Computed values

otherwise H-covered Si(001) with a (2×1) reconstruction, reaction H2O(g) → OH* + H* (dissociative adsorption) at neighbouring atoms of two dimers in one row (bare Si and bare Si), 2.36 nm² cell by r2SCAN+rVV10 => zero-point correction to the activation barrier (from the adsorbed state) -0.12 eV, zero-point correction to the transition-state energy (relative to the separated reactants) -0.04 eV, zero-point correction to the adsorption energy before reaction 0.08 eV, zero-point correction to the reaction energy (from the separated reactants to the product) 0.01 eV
α-cristobalite SiO2(101) with 4.9 single silanols per nm², etch step (*O)3SiF + H2O(g) + H2O(g) → (*O)2SiF(OH) + *OH + H2O(g) (H2O breaking the Si-O back bond, with a second H2O as the proton's relay), 1.63 nm² cell by r2SCAN+rVV10 => zero-point correction to the activation barrier (from the adsorbed state) -0.04 eV, zero-point correction to the transition-state energy (relative to the separated reactants) 0.15 eV, zero-point correction to the co-adsorption energy of both molecules before reaction 0.19 eV, zero-point correction to the reaction energy (from the separated reactants to the separated products) 0.11 eV
H-covered In0.25Ga0.75N(0001) surface with (2×2) periodicity and N adatoms, reaction Mg(C5H5)2(g) + H* → MgC5H5* + C5H6(g) (exchange with a surface group; the molecule's C atom bonds to the surface group's H atom, and the rest of the molecule stays on the surface) at a surface N adatom, 1.11 nm² cell by r2SCAN+rVV10 (remark: one random arrangement of the alloy) => zero-point correction to the activation barrier (from the adsorbed state) -0.12 eV, zero-point correction to the transition-state energy (relative to the separated reactants) -0.12 eV, zero-point correction to the adsorption energy before reaction 0.01 eV, zero-point correction to the reaction energy (from the separated reactants to the separated products) -0.04 eV
clean Si(001)-(2×1) surface with one Sb substituted just below the reaction site, reaction GeH4(g) → GeH3* + H* (dissociative adsorption) at the two atoms of one dimer (bare Si and bare Si), 2.36 nm² cell by r2SCAN+rVV10 => zero-point correction to the activation barrier (from the adsorbed state) -0.03 eV, zero-point correction to the transition-state energy (relative to the separated reactants) 0.00 eV, zero-point correction to the adsorption energy before reaction 0.03 eV, zero-point correction to the reaction energy (from the separated reactants to the product) 0.06 eV
Ge-terminated Si(001)-(2×1), clean apart from the reaction site, with Ge as the top atomic layer, reaction SnH2* → Sn* + H2(g) (elimination from an adsorbed fragment; the group's H leaves with one of its own H atoms) bridging neighbouring atoms of two dimers in one row (Ge and Ge), 2.36 nm² cell by r2SCAN+rVV10 (remark: the surface rearranged as it relaxed) => zero-point correction to the activation barrier (from the start of the path) -0.05 eV
adsorbate-free wurtzite ZnO(10-10), ligand transfer O* + Hacnac → O-H* + acnac* (acnac = 4-iminopent-2-en-2-olate), which hands acnac to a top Zn atom (originally bonded to 3 O), 1.34 nm² cell by r2SCAN+rVV10 => zero-point correction to the activation barrier (from the adsorbed state) -0.14 eV, zero-point correction to the transition-state energy (relative to the separated reactants) -0.11 eV, zero-point correction to the adsorption energy before reaction 0.03 eV, zero-point correction to the reaction energy (from the separated reactants to the product) -0.02 eV
adsorbate-free Si(001)-(2×1) strained biaxially by −1.5% in the surface plane, reaction Te (adatom) + Si (top layer) → Te (top layer) + Si (adatom) (an adatom's exchange into the top layer), 2.29 nm² cell by r2SCAN+rVV10 => zero-point correction to the activation barrier -0.04 eV, zero-point correction to the reaction energy -0.03 eV
stepped 4H-SiC(0001) surface with bilayer steps, H-terminated except at the reaction site, reaction NH2* → NH* + H* (decomposition of an adsorbed fragment; the group's H moves to a surface C atom that is two bonds from its site) at two neighbouring atoms of a step's edge (C-NH2 and bare C), 2.62 nm² cell by r2SCAN+rVV10 (remark: the reference surface relaxed to a lower form) => zero-point correction to the activation barrier -0.17 eV, zero-point correction to the reaction energy -0.08 eV
clean (10-10) facet of GaN, etch step CH3F(g) → CH3 (on 1 N) + F (on 1 Ga) (CH3F breaking its C-F bond), 0.99 nm² cell by r2SCAN+rVV10 => zero-point correction to the activation barrier (from the adsorbed state) -0.07 eV, zero-point correction to the transition-state energy (relative to the separated reactants) -0.03 eV, zero-point correction to the adsorption energy before reaction 0.04 eV, zero-point correction to the reaction energy (from the separated reactants to the product) 0.05 eV
Ge(001)-2x1:H, reaction SiCl2(g) + H* → SiHCl2* (insertion in a surface bond) at a surface Ge atom, 2.56 nm² cell by r2SCAN+rVV10 => zero-point correction to the activation barrier (from the adsorbed state) -0.02 eV, zero-point correction to the transition-state energy (relative to the separated reactants) -0.01 eV, zero-point correction to the adsorption energy before reaction 0.02 eV, zero-point correction to the reaction energy (from the separated reactants to the product) 0.08 eV
β-Si3N4(0001) terminated with 6.0 NH2 and 6.0 NH groups per nm², reaction N-H* + MoF6 → N-MoF5* + HF (first ligand exchange), 1.50 nm² cell by r2SCAN+rVV10 => zero-point correction to the activation barrier (from the adsorbed state) -0.15 eV, zero-point correction to the transition-state energy (relative to the separated reactants) -0.10 eV, zero-point correction to the adsorption energy before reaction 0.05 eV
fluorinated bixbyite Y2O3(111), F areal density 3.1 × 10¹⁴ cm⁻², ligand transfer F* + Si(CH3)4 → CH3* + SiF(CH3)3, which hands CH3 to a top Y atom (originally bonded to 3 O and 3 F), 1.94 nm² cell by r2SCAN+rVV10 => zero-point correction to the activation barrier (from the adsorbed state) -0.05 eV, zero-point correction to the transition-state energy (relative to the separated reactants) -0.04 eV, zero-point correction to the adsorption energy before reaction 0.01 eV, zero-point correction to the reaction energy (from the separated reactants to the separated products) -0.06 eV
NiAl(110) with 6.5 Cl per nm² on its terrace, etch step *AlCl + *Cl → AlCl2(g) (the Al is an adatom, and takes Cl from the terrace), 0.92 nm² cell by r2SCAN+rVV10 => zero-point correction to the activation barrier -0.01 eV
bare α-Al2O3(0001), etch step Br2(g) → Br (on 1 Al) + Br (on 1 O) (Br2 breaking its Br-Br bond), 1.37 nm² cell by r2SCAN+rVV10 => zero-point correction to the activation barrier (from the adsorbed state) 0.00 eV, zero-point correction to the transition-state energy (relative to the separated reactants) 0.01 eV, zero-point correction to the adsorption energy before reaction 0.01 eV, zero-point correction to the reaction energy (from the separated reactants to the product) 0.02 eV
bare Ru(0001), reaction Ti(NMe2)3* → Ti(NMe2)2* + NMe2* (further dissociation; following Ti(NMe2)4 → Ti(NMe2)3* + NMe2*; the grafted Ti is bonded to three Ru of the surface), 1.01 nm² cell by r2SCAN+rVV10 => zero-point correction to the activation barrier -0.03 eV, zero-point correction to the reaction energy -0.01 eV
hydroxylated HfO2 (monoclinic) (-111), 2.3 terminal + 2.3 bridging OH/nm^2, reaction O-Hf(MeCp)2(OMe)* + H2O → O-Hf(MeCp)2(OH)* + MeOH (co-reactant's ligand exchange; following O-H* + Hf(MeCp)2Me(OMe) → O-Hf(MeCp)2(OMe)* + CH4; the grafted Hf is bonded to one O of the surface), 1.31 nm² cell by r2SCAN+rVV10 => zero-point correction to the activation barrier (from the adsorbed state) -0.06 eV, zero-point correction to the transition-state energy (relative to the separated reactants) 0.08 eV, zero-point correction to the adsorption energy before reaction 0.14 eV, zero-point correction to the reaction energy (from the separated reactants to the separated products) 0.04 eV
AlN(10-10), outermost Al atoms each bonded to one NH2, outermost N atoms each bonded to one H, reaction N-H* + MoO2Cl2 → N-MoO2Cl* + HCl (first ligand exchange), 0.93 nm² cell by r2SCAN+rVV10 => zero-point correction to the activation barrier (from the adsorbed state) -0.15 eV, zero-point correction to the transition-state energy (relative to the separated reactants) -0.04 eV, zero-point correction to the adsorption energy before reaction 0.11 eV, zero-point correction to the reaction energy (from the separated reactants to the separated products) -0.14 eV
β-ZrF4(100) + 1 ZrF4 unit, ligand transfer F* + Al(CH3)3 → CH3* + AlF(CH3)2, which hands CH3 to the added Zr atom (originally bonded to 6 F), 1.54 nm² cell by r2SCAN+rVV10 => zero-point correction to the activation barrier (from the adsorbed state) -0.03 eV, zero-point correction to the transition-state energy (relative to the separated reactants) 0.02 eV, zero-point correction to the adsorption energy before reaction 0.06 eV
bare bixbyite In2O3(111), ligand transfer O* + SF4 → O-SF3* + F*, which hands F to a top In atom (originally bonded to 5 O), 1.78 nm² cell by r2SCAN+rVV10 => zero-point correction to the activation barrier (from the adsorbed state) -0.01 eV, zero-point correction to the transition-state energy (relative to the separated reactants) 0.00 eV, zero-point correction to the adsorption energy before reaction 0.01 eV
OH-terminated amorphous InGaZnO4 (6.9 OH/nm²), reaction O-In(acac)2* + H2O → O-In(OH)(acac)* + Hacac (co-reactant's ligand exchange; following O-H* + In(acac)3 → O-In(acac)2* + Hacac; the grafted In is bonded to two O of the surface), 1.16 nm² cell by r2SCAN+rVV10 (remark: one patch of a glass that a learned potential made) => zero-point correction to the activation barrier (from the adsorbed state) -0.03 eV, zero-point correction to the transition-state energy (relative to the separated reactants) 0.08 eV, zero-point correction to the adsorption energy before reaction 0.11 eV, zero-point correction to the reaction energy (from the separated reactants to the separated products) 0.06 eV
W(110) with 3.5 Cl per nm² on its terrace, etch step *WCl3 + *Cl → WCl4(g) (the W is an adatom, and takes Cl from the terrace), 1.13 nm² cell by r2SCAN+rVV10 => zero-point correction to the activation barrier -0.02 eV
Nb(110) whose terrace holds 0.8 Br atoms per nm², etch step *NbBr3 + *Br → NbBr4(g) (the Nb is an adatom, and takes Br from the terrace), 1.23 nm² cell by r2SCAN+rVV10 (remark: the saddle may be that of another motion) => zero-point correction to the activation barrier 0.00 eV
otherwise adsorbate-free GaN(10-10) surface, reaction CH3* + H* → CH4(g) (recombinative desorption) at two bonded surface atoms (Sc-CH3 and N-H), 1.32 nm² cell by r2SCAN+rVV10 => zero-point correction to the activation barrier -0.07 eV, zero-point correction to the reaction energy (to the separated products) 0.01 eV
Ti(0001) whose terrace holds 5.1 Cl atoms per nm², etch step *TiCl2 + *Cl → TiCl3(g) (the Ti is an adatom, and takes Cl from the terrace), 1.19 nm² cell by r2SCAN+rVV10 (remark: r2SCAN+rVV10's magnetism here may be an artefact) => zero-point correction to the activation barrier -0.02 eV